DFT results

When triclinic C16H11AgN4O3 (P-1, #2) is calculated with r2SCAN+rVV10 shifted to the HSE06 gap, the refractive index at long wavelengths is 1.96, the electronic permittivity is 3.84, the refractive index at 589 nm is 2.11, the birefringence at long wavelengths is 0.876, the birefringence at 589 nm is 1.117 and the onset of direct absorption at 1 per μm is 2.42 eV.
When CaPdSb2 (Cmcm) is calculated with r2SCAN+rVV10, the mean Bader basin volume (Ca) is 15.5 Å³, the mean Bader basin volume (Pd) is 23.1 Å³ and the mean Bader basin volume (Sb) is 30.9 Å³.
When La2Ga3 (Cmcm) is calculated with r²SCAN, the mean interband ε2 from 800 to 2500 nm is 28.
We ran r2SCAN+rVV10 shifted to the HSE06 gap on MnMo$_2$Se$_4$S$_2$ (Cc, No. 9) and found that its theoretical onset above band gap is 0.60 eV, its onset of direct absorption at 10 per μm is 1.91 eV, its direct absorption at 589 nm is 18 per μm and its efficiency of an ideal solar cell 0.5 μm thick by direct absorption is 11.5 %.
When BaSr5S6 (C2/m) is calculated with r2SCAN+rVV10, the elastic constant (C44) is 42.8 GPa, the elastic constant (C55) is 43.0 GPa, the elastic constant (C66) is 34.0 GPa, the elastic constant (C15) is -12.5 GPa, the elastic constant (C25) is 12.4 GPa and the elastic constant (C35) is -0.1 GPa.
When Mg$_4$Pd$_5$Ag (P4/mmm, No. 123) is calculated with r²SCAN (remark: elastically unstable), the density is 7.78 g/cm³.
We ran HSE on PbAm$_3$I$_8$ (P3m1, No. 156) and found that its theoretical band gap is 1.47 eV.
When Hf$_2$Mn$_5$B$_4$ (Fmmm, No. 69) is calculated with r²SCAN (remark: metallic, and in good metals electrons carry most of the heat), the bulk over shear modulus is 1.60, the longitudinal sound speed is 5.96 km/s, the transverse sound speed is 3.48 km/s, the mean sound speed is 3.86 km/s, the Debye temperature is 513 K and the minimum lattice thermal conductivity is 1.4 W/(m K).
When Y$_8$Sb$_3$Te$_4$ (C2/m, No. 12) is calculated with r2SCAN+rVV10, the states at Fermi level with spin-orbit coupling is 0.45 per eV per atom.
When Sc$_3$NiGa$_3$Ge$_2$ (P$\bar{6}$2m, No. 189) is calculated with r²SCAN, the formation energy is -0.72 eV per atom.
We ran r²SCAN on BaIn$_6$ (Cmcm, No. 63) and found that its mean Bader charge (Ba) is 1.23 e and its mean Bader charge (In) is -0.21 e.
We ran r2SCAN+rVV10 on K$_2$ReCl$_6$ (P4/mnc, No. 128) and found that its electron density of states mass is 2.9 m_e, its effective density of conduction states at 300 K is 1.3e+20 per cm³, its distance to the next conduction band of its spin is 0.12 eV, its hole mass is 2.1 m_e, its hole density of states mass is 3.0 m_e and its effective density of valence states at 300 K is 1.3e+20 per cm³.